{"formula": "MFM capacitor at 0 V (ferroelectric: tetragonal P4mm BaTiO3 (001), both electrodes: Ir (001))", "case": "17 cation planes thick, ending in BaO, fcc Ir strained to fit the film, abrupt single-domain model", "xc": "PBEsol with a finer k-mesh on r2SCAN+rVV10 geometries", "remark": "the same calculation in r2SCAN+rVV10 missed its lab check; carriers spilled into the film in r2SCAN+rVV10, so barriers and fields reflect a pinned band edge, not the interface; includes any change in the interface's bonding", "change in electron Schottky barrier height on polarization reversal (P away from minus toward the electrode) [eV]": -0.88}